Simulation summary

According to r2SCAN+rVV10, BaPb2C2O6F2 [R-3m] has a net magnetic moment of 0.00 μB/atom.
According to r2SCAN, the (110) surface plane of Ni8Fe [I4/mmm] has a surface energy of 2.59 J/m2.
According to r2SCAN, the (010) surface plane of OsHg3Mg8S12 [P1] has a surface energy of 0.51 J/m2.
At the r2SCAN level, Ti4ZrN6 [Cmcm] shows a volume of 10.1 Å³/atom.
At the r2SCAN level, the (10-1) surface plane of CuLiP [C2/m] shows a work function of 3.35 eV.
At the PET-MAD, by classical dynamics level, tetragonal WSi2 [I4/mmm] (temperature: 1600) shows a mean linear thermal expansion from 300 K to 1600 K in dynamics under a universal potential of 9.8 10⁻⁶/K.
According to derived from HSE06, and from the study of a defect (r2SCAN, against HSE06's band edges), scandium-site magnesium in scheelite-type VScO4 has a distance of the dopant's acceptor level from the nearer band edge of 0.92 eV.
At the r2SCAN level, the (101) surface plane of GaZn3Sr [I4mm] shows a surface energy of 1.01 J/m2.
According to r2SCAN, Hf6GaN3 [P21/m] has a net magnetic moment of 0.00 μB/atom.
According to r2SCAN, Rh3YB2 [P6/mmm] has a formation energy of -0.77 eV/atom.
At the r2SCANh level, Pb8Zr7SnO24 [Pm-3m] shows a density of 8.19 g/cm³ and an energy above competing phases of 96 meV/atom.
According to LDA, Ba3O [Cmme] has a volume of 47.5 Å³/atom.
According to r2SCAN, Ga2SnTe [I-42d] has a bulk modulus of 44 GPa.
At the r2SCAN level, interstitial F in Sc2ZrN3 [Immm] shows a binding energy of one added F atom of 0.56 eV, a volume that one added F atom takes up of 12.0 Å³ and a change of the cell's net moment with one F atom added of 0.00 μB.
According to r2SCAN, the (210) surface plane of PdCoV6 [Pm-3] has a surface energy of 2.74 J/m2.
At the r2SCAN level, AlFe4Si3 [R3] (elements: metals) shows an energy of the cheapest swap of two unlike atoms of 0.16 eV.